First-principles data

Q: What does r²SCAN+rVV10 give for the calcium platinum antimonide Ca2PtSb2 [C2/m, #12]?
A: The 5d orbital population per Pt atom (occupied states) is 9.3, the occupied Pt 5d band center relative to the Fermi level is -3.55 eV, the 5s orbital population per Sb atom (occupied states) is 1.7, the occupied Sb 5s band center relative to the Fermi level is -9.82 eV, the 5p orbital population per Sb atom (occupied states) is 4.1 and the occupied Sb 5p band center relative to the Fermi level is -3.16 eV.